First-principles data

We ran transition-state theory on r2SCAN+rVV10 on the reaction [C4H9O3P]H* + MoCl5 → [C4H9O3P]MoCl4* + HCl at a full inhibitor layer of butylphosphonic acid (bound by BuPO3H2 → PC4H10O3* + ½ H2; 5.9 per nm²) on bare (110) face of molybdenum (1.54 nm² periodic slab, gas held at 10 Pa) (remark: not checked against measurements; each molecule is taken to wait as the bound ion; from a constrained structure, not a true saddle; with estimated vibrations) and found that its log10 of the reaction probability per collision (400 °C) is -30.3.

We ran transition-state theory with Eckart tunneling on ωB97M-V//ωB97X-D3(BJ) on the gas-phase protolysis Cu(Me-amd) + N2H4 → Cu(NH2NH) + HMe-amd (HMe-amd: N,N'-dimethylacetamidine, Me-amd: N,N'-dimethylacetamidinate) (remark: this method missed its lab check on rates; in ωB97M-V at 300 °C it's limited by the products' separation, so only an upper bound; overstated, as the saddle lies below the reactants; the pair may be trapped as a complex) and found that its log10 of the reaction probability per collision (100 °C, high-pressure limit) is -9.0, its log10 of the reaction probability per collision (200 °C, high-pressure limit) is -6.8, its log10 of the reaction probability per collision (300 °C, high-pressure limit) is -5.4 and its log10 of the reaction probability per collision (400 °C, high-pressure limit) is -4.4.

We ran transition-state theory on r2SCAN+rVV10 on the reaction Ru(cymene)(chd) → Ru(cymene)* + chd (Ru(cymene)(chd) = (1,3-cyclohexadiene)(p-cymene)ruthenium) on a-WO3 with 4.1 OH/nm² (W native oxide model) (1.46 nm² periodic slab, gas held at 10 Pa) (remark: this method missed its lab check on sticking probabilities; a lower path may exist; an upper limit; from a constrained structure, not a true saddle; one patch of a glass that a learned potential made; with estimated vibrations) and found that its log10 of the reaction probability per collision (250 °C) is -12.8.

We ran transition-state theory on r2SCAN+rVV10 on the reaction [C2H5O]* + MoF6 → F* + [C2H5O]MoF5 at a full inhibitor layer of ethanol (bound by EtOH → C2H5O* + ½ H2; 6.7 per nm²) on bare (100) face of TiN (1.78 nm² periodic slab, gas held at 10 Pa) (remark: not checked against measurements; each molecule is taken to wait as the bound ion; from a constrained structure, not a true saddle; with estimated vibrations) and found that its log10 of the reaction probability per collision (400 °C) is -0.7.

We ran transition-state theory with Eckart tunneling on ωB97M-V//ωB97X-D3(BJ) on the gas-phase ligand exchange Rh(CH2CHCH2)3 + AlH(CH3)2 → RhH(CH2CHCH2)2 + Al(CH2CHCH2)(CH3)2 (remark: not checked against measurements) and found that its log10 of the reaction probability per collision (100 °C, high-pressure limit) is -8.6, its log10 of the reaction probability per collision (200 °C, high-pressure limit) is -8.1, its log10 of the reaction probability per collision (300 °C, high-pressure limit) is -7.8 and its log10 of the reaction probability per collision (400 °C, high-pressure limit) is -7.6.

We ran transition-state theory with Eckart tunneling on ωB97M-V//ωB97X-D3(BJ) on the gas-phase reaction CoCp2 + SiH(NH2)3 → CoHCp + Si(NH2)3(cyclo[CHCHCHCHCH]) (second reactant: a molecular model of a hydride on nitride; surface modeled: silicon nitride) (remark: not checked against measurements; another of the model's groups binds in the highest saddle, which may lie too low; needs a change of spin, so may be far slower) and found that its log10 of the reaction probability per collision (100 °C, quartet path, high-pressure limit) is -19.5, its log10 of the reaction probability per collision (200 °C, quartet path, high-pressure limit) is -16.7, its log10 of the reaction probability per collision (300 °C, quartet path, high-pressure limit) is -14.9 and its log10 of the reaction probability per collision (400 °C, quartet path, high-pressure limit) is -13.6.

We ran transition-state theory on r2SCAN+rVV10 on the reaction OH* + Hacac → acac* + H2O (Hacac = acetylacetone (enol)) on Mo native oxide, modeled as a-MoO3 with 4.1 OH/nm² (1.46 nm² periodic slab, gas held at 10 Pa) (remark: this method missed its lab check on sticking probabilities; one patch of a glass that a learned potential made) and found that its log10 of the reaction probability per collision (250 °C) is -1.0.

When the gas-phase reaction MoOF4 + Si(OH)2(OSiH3)2 → Mo(OSi(OH)(OSiH3)2)(OH)F4 (second reactant: a molecular model of a geminal silanol; surface modeled: silica) is calculated with transition-state theory with Eckart tunneling on ωB97M-V//ωB97X-D3(BJ) (remark: not checked against measurements), the log10 of the reaction probability per collision (100 °C, high-pressure limit) is -18.5, the log10 of the reaction probability per collision (200 °C, high-pressure limit) is -16.2, the log10 of the reaction probability per collision (300 °C, high-pressure limit) is -14.6 and the log10 of the reaction probability per collision (400 °C, high-pressure limit) is -13.4.

We ran transition-state theory on r2SCAN+rVV10 on the reaction [C5H7O2]* + Ru(EtCp)2 → EtCp* + [C5H7O2]Ru(EtCp)* (Ru(EtCp)2 = bis(ethylcyclopentadienyl)ruthenium) at a full inhibitor layer of acetylacetone (enol) (bound by Hacac + OH* → C5H7O2* + H2O; 3.6 per nm²) on amorphous Al2O3 with 7.2 OH/nm² (1.11 nm² periodic slab, gas held at 10 Pa) (remark: not checked against measurements; a surface atom is drawn up, over an unknown barrier; from a constrained structure, not a true saddle; one patch of a glass that a learned potential made; the slab has a lower form; with estimated vibrations) and found that its log10 of the reaction probability per collision (250 °C) is -42.0.

When the gas-phase protolysis CoCp(CO)2 + N2H4 → Co(NH2NH)(CO)2 + CpH is calculated with transition-state theory with Eckart tunneling on ωB97M-V//ωB97X-D3(BJ) (remark: this method missed its lab check on rates), the log10 of the reaction probability per collision (100 °C, high-pressure limit) is -27.0, the log10 of the reaction probability per collision (200 °C, high-pressure limit) is -22.6, the log10 of the reaction probability per collision (300 °C, high-pressure limit) is -19.6 and the log10 of the reaction probability per collision (400 °C, high-pressure limit) is -17.5.

We ran transition-state theory with Eckart tunneling on ωB97M-V//ωB97X-D3(BJ) on the gas-phase reaction CoCp(CO) + Si(OH)2(OSiH3)2 → CoH(OSi(OH)(OSiH3)2)Cp(CO) (second reactant: a molecular model of a geminal silanol; surface modeled: silica) (remark: not checked against measurements; needs a change of spin, so may be far slower) and found that its log10 of the reaction probability per collision (100 °C, singlet path, high-pressure limit) is -19.4, its log10 of the reaction probability per collision (200 °C, singlet path, high-pressure limit) is -17.1, its log10 of the reaction probability per collision (300 °C, singlet path, high-pressure limit) is -15.5 and its log10 of the reaction probability per collision (400 °C, singlet path, high-pressure limit) is -14.4.

When the gas-phase abstraction pathway from ZrF4 + CH3 to ZrF3 + CH3F is calculated with transition-state theory with Eckart tunneling on ωB97M-V//ωB97X-D3(BJ) (remark: not checked against measurements), the log10 of the reaction probability per collision (100 °C, high-pressure limit) is -30.8, the log10 of the reaction probability per collision (200 °C, high-pressure limit) is -25.0, the log10 of the reaction probability per collision (300 °C, high-pressure limit) is -21.1 and the log10 of the reaction probability per collision (400 °C, high-pressure limit) is -18.4.

When the gas-phase ligand exchange Rh(C2H4)2(acac) + Al(CH3)3 → Rh(C2H4)2(CH3) + Al(acac)(CH3)2 (acac: acetylacetonate) is calculated with transition-state theory with Eckart tunneling on ωB97M-V//ωB97X-D3(BJ) (remark: not checked against measurements; one step's saddle wasn't found in DFT; a far lower saddle may exist; overstated, as the saddle lies below the reactants), the log10 of the reaction probability per collision (100 °C, high-pressure limit) is 0.0, the log10 of the reaction probability per collision (200 °C, high-pressure limit) is -0.1, the log10 of the reaction probability per collision (300 °C, high-pressure limit) is -0.5 and the log10 of the reaction probability per collision (400 °C, high-pressure limit) is -1.2.

When the bimolecular gas-phase exchange MoO2I2 + SiH2Cl2 → MoH(O)2I + SiHCl2I is calculated with transition-state theory with Eckart tunneling on ωB97M-V//ωB97X-D3(BJ) (remark: not checked against measurements), the log10 of the reaction probability per collision (100 °C, high-pressure limit) is -21.0, the log10 of the reaction probability per collision (200 °C, high-pressure limit) is -17.9, the log10 of the reaction probability per collision (300 °C, high-pressure limit) is -15.8 and the log10 of the reaction probability per collision (400 °C, high-pressure limit) is -14.4.

We ran transition-state theory with Eckart tunneling on ωB97M-V//ωB97X-D3(BJ) on the bimolecular gas-phase exchange BCl3 + BH3 → BHCl2 + BH2Cl (remark: not checked against measurements; overstated, as the saddle lies below the reactants) and found that its log10 of the reaction probability per collision (100 °C, high-pressure limit) is -3.1, its log10 of the reaction probability per collision (200 °C, high-pressure limit) is -3.2, its log10 of the reaction probability per collision (300 °C, high-pressure limit) is -3.3 and its log10 of the reaction probability per collision (400 °C, high-pressure limit) is -3.4.

When the reaction C3H9OSi* + H2O → C3H10OSi + OH* at a full inhibitor layer of (dimethylamino)trimethylsilane (bound by SiMe3(NMe2) + H* → SiC3H9* + C2H7N; 2.8 per nm²) on Cu2O(100) surface bearing 5.6 bridging OH groups per nm², representing the native oxide of copper (1.43 nm² periodic slab, gas held at 10 Pa) is calculated with transition-state theory on optB88-vdW//r2SCAN+rVV10 (remark: r2SCAN+rVV10 missed its lab check on layers' densities and losses; no saddle was found), the log10 of the reaction probability per collision (250 °C) is -7.2.

We ran transition-state theory with Eckart tunneling on ωB97M-V//ωB97X-D3(BJ) on the bimolecular gas-phase exchange B(CH3)3 + AlCl3 → BCl(CH3)2 + Al(CH3)Cl2 (remark: not checked against measurements) and found that its log10 of the reaction probability per collision (100 °C, high-pressure limit) is -8.9, its log10 of the reaction probability per collision (200 °C, high-pressure limit) is -8.2, its log10 of the reaction probability per collision (300 °C, high-pressure limit) is -7.6 and its log10 of the reaction probability per collision (400 °C, high-pressure limit) is -7.2.

We ran transition-state theory on optB88-vdW//r2SCAN+rVV10 on the reaction N-H* + MoCl5 → N-MoCl4* + HCl at a full inhibitor layer of dichlorodimethylsilane (bound by SiMe2Cl2 + H* → SiC2H6Cl* + HCl; 2.6 per nm²) on amorphous Si3N4 with 4.3 NH2 and 4.3 NH per nm² (1.16 nm² cell, gas at 10 Pa) (remark: not checked against measurements; from a constrained structure, not a true saddle; its edge-sharing tetrahedra may be unusually reactive; one patch of a glass that a learned potential made; the slab has a lower form; with estimated vibrations) and found that its log10 of the reaction probability per collision (400 °C) is -8.7.

We ran transition-state theory with Eckart tunneling on ωB97M-V//ωB97X-D3(BJ) on the formation of GeCl and HCl from GeCl2 and a free H atom via gas-phase abstraction (remark: overstated, as the saddle lies below the reactants; the pair may be trapped as a complex) and found that its log10 of the reaction probability per collision (100 °C, high-pressure limit) is -1.2, its log10 of the reaction probability per collision (200 °C, high-pressure limit) is -1.3, its log10 of the reaction probability per collision (300 °C, high-pressure limit) is -1.4 and its log10 of the reaction probability per collision (400 °C, high-pressure limit) is -1.5.

We ran transition-state theory on rev-vdW-DF2//r2SCAN+rVV10 on the reaction MoOCl4 → MoOCl3* + Cl* at a full inhibitor layer of 3-hexyne (bound by hexyne → C6H9* + ½ H2; 3.4 per nm²), less one molecule per cell, on bare W(110) (1.48 nm² cell, gas at 10 Pa) (remark: not checked against measurements; from a constrained structure, not a true saddle; with estimated vibrations) and found that its log10 of the reaction probability per collision (400 °C) is 0.0.

We ran transition-state theory with Eckart tunneling on ωB97M-V//ωB97X-D3(BJ) on the bimolecular gas-phase exchange WO2Cl2 + Zn(C2H5)2 → WO2(C2H5)Cl + Zn(C2H5)Cl (remark: not checked against measurements; overstated, as the saddle lies below the reactants) and found that its log10 of the reaction probability per collision (100 °C, high-pressure limit) is -6.3, its log10 of the reaction probability per collision (200 °C, high-pressure limit) is -6.3, its log10 of the reaction probability per collision (300 °C, high-pressure limit) is -6.4 and its log10 of the reaction probability per collision (400 °C, high-pressure limit) is -6.4.

We ran transition-state theory with Eckart tunneling on ωB97M-V//ωB97X-D3(BJ) on the gas-phase ligand exchange GeCl4 + Al(N(CH3)2)3 → GeCl3N(CH3)2 + Al(N(CH3)2)2Cl (remark: not checked against measurements; overstated, as the saddle lies below the reactants) and found that its log10 of the reaction probability per collision (100 °C, high-pressure limit) is -4.9, its log10 of the reaction probability per collision (200 °C, high-pressure limit) is -5.1, its log10 of the reaction probability per collision (300 °C, high-pressure limit) is -5.2 and its log10 of the reaction probability per collision (400 °C, high-pressure limit) is -5.3.

When the gas-phase protolysis Ru(CH3)Cp(CO)2 + HI → RuCpI(CO)2 + CH4 is calculated with transition-state theory with Eckart tunneling on ωB97M-V//ωB97X-D3(BJ) (remark: this method missed its lab check on rates), the log10 of the reaction probability per collision (100 °C, high-pressure limit) is -13.1, the log10 of the reaction probability per collision (200 °C, high-pressure limit) is -11.3, the log10 of the reaction probability per collision (300 °C, high-pressure limit) is -10.0 and the log10 of the reaction probability per collision (400 °C, high-pressure limit) is -9.1.

We ran transition-state theory with Eckart tunneling on ωB97M-V//ωB97X-D3(BJ) on the formation of RuCl(CO)3 and HCl from RuCl2(CO)3 and a free H atom via gas-phase abstraction (remark: not checked against measurements; in ωB97M-V at 300 °C it's limited by collisions, so only an upper bound; overstated, as the saddle lies below the reactants) and found that its log10 of the reaction probability per collision (100 °C, high-pressure limit) is 0.0, its log10 of the reaction probability per collision (200 °C, high-pressure limit) is 0.0, its log10 of the reaction probability per collision (300 °C, high-pressure limit) is 0.0 and its log10 of the reaction probability per collision (400 °C, high-pressure limit) is 0.0.